Computed values

According to GW (G₀W₀@PBE), Sn3CdO4 (Cm) has a calculated Eg of 1.4 eV.

At the HSE06@PBE level, monoclinic BiSbO4 (P21/c) (biaxially strained by -4.5% in the (001) plane) shows a calculated lowest direct band-gap energy E_dir of 2.877 eV.

According to PBE+D3(BJ), trigonal ordered ReS1.5Se0.5 (P3m1) has an electronic DOS in a window of about ±0.2 eV centered on the Fermi energy of 0.760 states/eV per atom.

At the PBE level, monoclinic Sn3GeSi2N8 (C2) shows a cell parameter a of 9.865 Å, a lattice parameter b of 7.199 Å, a c lattice constant of 6.854 Å, a theoretical density of 5.581 g/cm3, an average nearest-neighbor distance of 1.823 Å and a conventional unit cell angle β of 133.1 deg.

According to r²SCAN, Y3Ga4N7 (C2/m) has a theoretical density of 6.324 g/cm3, an average nearest-neighbor distance of 2.111 Å, a cell parameter a of 15.15 Å, a lattice parameter b of 3.170 Å, a c lattice constant of 7.727 Å and a conventional unit cell angle β of 114.3 deg.

According to PBE, Fe3CoNi2 (C2/m) (+1% biaxial strain in the (001) plane) has an electronic DOS in a window of about ±0.4 eV centered on the Fermi energy of 0.952 states/eV per atom, a spin polarisation of the electronic states near the Fermi level of -44.12 %, a largest atomic spin magnetic moment of 2.664 Bohr magnetons, a strain energy of 1.750 meV/atom and a mean in-plane stress σ∥ (positive = tensile) of 2.292 GPa.

At the PBEsol level, a freestanding sheet of HfZrO3Te (remark: doubtful) shows a CBM depth below vacuum of 4.1 eV.

According to PBEsol, a freestanding sheet of ordered In0.5Ga0.5Te has a calculated lowest direct band-gap energy E_dir of 1.344 eV.